{"formula": "KLiTe", "sg": "P4/nmm", "xc": "LDA", "remark": "doubtful", "harmonic mean of the directional hole effective masses [m0]": 0.591}
{"formula": "tausonite (SrTiO3)", "xc": "GLLB-SC", "remark": "doubtful", "harmonic mean of the directional hole effective masses [m0]": 1.669}
{"formula": "ordered Ge0.5Si0.5O2", "sg": "P2_1", "xc": "RPBE", "harmonic mean of the directional hole effective masses [m0]": 2.857}
{"formula": "InGa2N3 (indium gallium nitride)", "sg": "Imm2", "xc": "PBEsol", "harmonic mean of the directional hole effective masses [m0]": 0.184}